First-principles data

According to HSE06 ΔSCF on r²SCAN+rVV10 geometries, an S atom (bonded to O and Si of the surface) of reacted atomic S (turned into HOS (with OH from the slab, on Si)) on α-cristobalite SiO2(101) with 4.9 single silanols per nm² (coverage 0.61 per nm²) (remark: not checked against measurements; other products may be lower) has a S 2p3/2 chemical shift referenced to the sulfur atom bonded to 2 H in the free H₂S molecule of -0.56 eV.
At the transition-state theory on r²SCAN+rVV10 level, tricarbonyl(trimethylenemethane)ruthenium adsorbed on a full inhibitor layer of acetylacetone (enol) (bound by Hacac + OH* → C5H7O2* + H2O; 2.8 per nm²) on Cu₂O(100) surface bearing 5.6 bridging OH groups per nm², representing the native oxide of copper (1.43 nm² cell, gas at 10 Pa) (remark: not checked against measurements; with estimated vibrations) shows a log10 θeq of the intact molecule at 250 °C, neglecting reactions of -10.4.
At the rev-vdW-DF2//r²SCAN+rVV10 level, the reaction Hf* + 4 Cl* + TMEDA(g) → Hf vacancy + HfCl4(TMEDA)(g) (TMEDA = tetramethylethylenediamine) at a top Hf atom (originally bonded to 4 O and 3 Cl) on chlorinated (1̄11) facet of m-HfO₂ carrying 9.2 Cl per square nanometre (1.31 nm² cell) (remark: not checked against measurements; includes the strain of a crowded layer; may include a rearrangement of the surface) shows an energy of the overall reaction per atom removed of -0.84 eV.
According to B2GP-PLYP-D3(BJ)//ωB97X-D3(BJ), gaseous TiMeF (name: fluoro(methyl)titanium) (remark: not checked against measurements; spin-contaminated) has a vertical electron affinity of 0.54 eV, an electron affinity E(optimized neutral) − E(optimized anion) of 0.58 eV and a vertical electron detachment energy of the anion of 0.59 eV.
At the HSE level, a Mg dopant on a C site (Mg_C) in 4H-SiC (4H polytype, quasi-cubic (k) C site, charge +2, 2 unpaired electrons, Mg relaxed off the site) (remark: its small supercell probably lowers the symmetry; from a small supercell, whose images affect the defect strongly) shows a distance r(Mg–Si) to the nearest Si (counting atoms neighbouring Mg or its initial position) of 2.26 angstrom, a Mg–Si stretching force constant for the nearest Si among the neighbors of Mg and of its initial site of 12.1 eV/Å², a Mg–Si distance for the 2nd to 4th nearest Si atoms among the neighbors of Mg and of its initial site of 2.42 angstrom and a radial force constant for the 2nd to 4th shortest Mg–Si contacts (counting Si atoms neighbouring Mg or its unrelaxed site) of 8.0 eV/Å².
According to scalar-relativistic r²SCAN, the Ca–Ge pair (neutral atoms, isolated) (lowest electronic state found, the interaction energy over the bare nuclei's repulsion) (remark: not checked against measurements) has a screening function φ(0.5 Å) of 0.0639, a screening function φ(0.6 Å) of 0.0416, a screening function φ(0.7 Å) of 0.0288, a screening function φ(0.8 Å) of 0.0210, a screening function φ(0.9 Å) of 0.0156 and a screening function φ(1 Å) of 0.0114.
According to r²SCAN, the Sc–H complex (Sc_Al–Hᵢ) in 2H-AlN (charge -1, Cs symmetry, local vibrational mode: the highest of 3, mainly a stretch of Sc-H) has a mode frequency (harmonic) of 1768 1/cm and a harmonic LVM frequency ω after D-for-H substitution at the defect of 1265 1/cm.
According to BEEF-vdW on rescaled rev-vdW-DF2 geometries, a single I dopant replacing a host atom 2.2 Å under the Nb(110) surface (remark: the same calculation in rev-vdW-DF2 missed its lab check on pure metals) has an I_Nb defect formation energy with chemical potentials fixed by gas-phase HI minus ½ H₂ for I and the elemental solid for Nb of 1.86 eV and a solute segregation energy (zero at the corresponding site 4.6 Å deep, negative where this site is more stable) of 0.62 eV.
At the r²SCAN+rVV10 level, a 5-atom Rh cluster on TiN(111), with a full layer of O in the places of the next N, and H on one O in three (lowest flat-lying form) (remark: its magnetic state differs between methods; an idealized termination; the flat form isn't level) shows a minimum Rh-Rh interatomic distance in the cluster of 2.44 angstrom, a minimum distance to surface O atoms of 2.02 angstrom, a net Bader charge of the cluster of 0.49 e, a sum of the Hirshfeld spin moments of the cluster atoms of 7.2 μ_B and an adhesion energy of the cluster to the support, without cluster relaxation energy (positive = attractive) of 3.27 eV.
At the HSE06 (relaxed in HSE06) level, O-site vacancy in 1:5 In:Zn amorphous oxide (cation atomic ratio) (150-atom sample no. 3, Fermi level at the conduction band minimum, against ½O2) (remark: a learned potential made the glass; not checked against measurements; corrected for the glass's own relaxation) shows a formation energy E^f[X^q] of the lowest-energy site, q = +2 of 1.92 eV.
At the rev-vdW-DF2 with spin-orbit coupling level, a 3-layer stack of WSi2N4 in AbBcBbA BcCaCcB CaAbAaC stacking (sites lettered from the bottom, anions in capitals) (remark: not checked against measurements) shows an average electrostatic potential at the atoms of layer 2 relative to those of layer 1 (layers numbered from the bottom) of 140.5 mV and an average electrostatic potential at the atoms of layer 3 relative to those of layer 2 (layers numbered from the bottom) of 135.6 mV.
According to RPBE//r²SCAN+rVV10, the etch step *MoOCl + *Cl → MoOCl2(g) (the Mo is an adatom, and takes Cl from the terrace) on Mo(110) with 3.6 Cl per nm² on its terrace (1.12 nm² cell) (remark: not checked against measurements) has an E(adsorbed product, lowest form found) − E(reactant state) of 0.33 eV.